Calculated properties

| formula | theory | remark | result |
|---|---|---|---|
| WS2, doped with 10^17 cm⁻³ Nb, grown at 900 °C with anion share 0 | VASP (PBEsol with hybrid band edges) | - | log10 of the holes per cm³ 16.32; supersaturation -1.08 eV |
| crystal of GaAs grown at anion share 0.5 and a temperature of 520 °C, with zinc doping of 10^18 per cm³ | VASP (PBEsol) | - | log10 of the holes per cm³ 17.95; log10 of the solubility per cm³ 20.31; supersaturation -0.717 eV |
| lithium-doped SnO with a dopant concentration of 10^20.1 cm⁻³, annealed at 275 °C after growth at 400 °C, an anion share of 1 and a hydrogen partial pressure of 10^−2.5 bar | VASP (PBEsol with hybrid band edges) | hydrogen from H2 or its compound with the anion, whichever gives it the lower chemical potential | log10 of the holes per cm³ 20.10; log10 of the compensating charge per cm³ 13.88; log10 of the solubility per cm³ 18.50; supersaturation 0.415 eV |
| Li/Cl co-doped CdTe (Li: 10^18.3 cm⁻³, Cl: 10^17 cm⁻³, growth temperature: 625 °C, anion share: 0.8) | Our DFT code (r2SCAN) | - | log10 of the holes per cm³ 18.12; acceptor level 0.0498 eV; supersaturation 0.0620 eV |
| Nb-doped (10^20.7 cm⁻³) WSe2 alloyed with 30% WS2 and grown at 650 °C with an anion share of 0.7 | Our DFT code (r2SCAN) | - | log10 of the holes per cm³ 20.70; acceptor level 0.0905 eV; supersaturation 0.0181 eV |
| Ge:Ga ([Ga] = 10^19.8 cm⁻³) grown at 700 °C | VASP (PBEsol with hybrid band edges) | - | log10 of the holes per cm³ 19.80; log10 of the solubility per cm³ 20.49; supersaturation -0.393 eV |
| ZnTe-based mixed crystal with 45% CdTe and dopant densities of 10^20.3 lithium and 10^19.5 sulfur atoms per cm³, grown with anion share 1 at 1000 °C | Our DFT code (r2SCAN) | - | log10 of the holes per cm³ 20.23; log10 of the compensating charge per cm³ 18.73; log10 of the solubility per cm³ 21.00; supersaturation -0.166 eV |
| Ge, doped with 10^19.92 cm⁻³ Ga and 10^16 cm⁻³ Sb, grown at 900 °C with 10^−1 bar of hydrogen, annealed at 300 °C | VASP (PBEsol with hybrid band edges) | - | log10 of the holes per cm³ 19.92; acceptor level 0.00817 eV; log10 of the compensating charge per cm³ 15.92; supersaturation -0.508 eV |
| Zn-doped (10^19.3 cm⁻³) GaP alloyed with 20% GaAs and grown at 1000 °C with an anion share of 0.48 | VASP (PBEsol with hybrid band edges) | - | log10 of the holes per cm³ 19.28; acceptor level 0.0405 eV; supersaturation -0.240 eV |
| InAs incorporating 47% GaAs and 10^19.2 magnesium atoms per cm³, grown at 500 °C with anion share 0.8 under a hydrogen pressure of 10^−1 bar and subsequently heat-treated at 400 °C | Our DFT code (r2SCAN) | - | log10 of the holes per cm³ 19.20; log10 of the compensating charge per cm³ 14.25; log10 of the solubility per cm³ 19.09; supersaturation 0.0322 eV |
| GaSb incorporating 40% AlSb and 10^19.91 beryllium atoms per cm³, grown at 700 °C with anion share 0.92 under a hydrogen pressure of 10^−3 bar and subsequently heat-treated at 350 °C | Our DFT code (r2SCAN) | - | log10 of the holes per cm³ 19.91; acceptor level 0.0177 eV; log10 of the solubility per cm³ 20.50; supersaturation -0.327 eV |
| crystal of GaSb grown at anion share 0.6 and a temperature of 400 °C, with zinc doping of 10^18.8 per cm³ | VASP (PBEsol with hybrid band edges) | - | log10 of the holes per cm³ 18.80; log10 of the compensating charge per cm³ 13.15; log10 of the solubility per cm³ 20.01; supersaturation -0.399 eV |